DFT results

The reaction GaMe3 → GaMe2* + Me* (dissociative adsorption) on bare α-quartz SiO2(0001), closed by siloxane bridges (1.44 nm² cell) was studied in transition-state theory on HSE06-D3(BJ)//r²SCAN+rVV10 with a ωB97M-V cluster correction (remark: r2SCAN+rVV10 missed its lab check on barriers; may be largely strain), where its common logarithm of the rate coefficient in s⁻¹ for reaction from the adsorbed state at T = 300 °C equals -15.8 and its common logarithm of the rate coefficient in s⁻¹ for reaction from the adsorbed state at T = 400 °C equals -11.9.